First-principles data

HfZrN2 [P4/mmm], W substituting for Hf, 1 in 8 by SevenNet-l3i5 (machine-learned potential) => ΔE$_{sub}$ 4.36 eV
SbVSe$_4$ [P-6m2, No. 187], titanium atom occupying a vanadium lattice site (Ti$_{\mathrm{V}}$), site fraction 1/4 by PBE+D3(BJ) => ΔE$_{sub}$ -1.10 eV
C15 TaCo$_2$, niobium atom occupying a tantalum lattice site (Nb$_{\mathrm{Ta}}$), site fraction 1/8 by rSCAN (remark: doubtful: it includes the strain energy of another functional's geometry) => ΔE$_{sub}$ 0.07 eV
CdZn2O3 [P3m1], In substituting for Cd, 1 in 4 by PBE+D3(BJ) (remark: doubtful: it includes the strain energy of another functional's geometry) => ΔE$_{sub}$ -0.92 eV
RhAl$_3$ [P4/mmm, No. 123], gold atom occupying a rhodium lattice site (Au$_{\mathrm{Rh}}$), site fraction 1/8 by SevenNet-0 (machine-learned potential) => ΔE$_{sub}$ 1.52 eV
SrPt$_2$ [Fd-3m, No. 227], tantalum atom occupying a strontium lattice site (Ta$_{\mathrm{Sr}}$), site fraction 1/8 by PET-OMat-S (machine-learned potential) => ΔE$_{sub}$ 3.22 eV
δ-TiH2 [Fm-3m], Hf substituting for Ti, 1 in 16 by DFT (PBEsol) => ΔE$_{sub}$ 0.11 eV
GeSb$_2$Se$_2$Te$_2$ [R3m, No. 160], tin atom occupying an antimony lattice site (Sn$_{\mathrm{Sb}}$) (site 2 of 2), site fraction 1/8 by SevenNet-0 (machine-learned potential) (remark: doubtful: it includes the strain energy of another functional's geometry) => ΔE$_{sub}$ -0.40 eV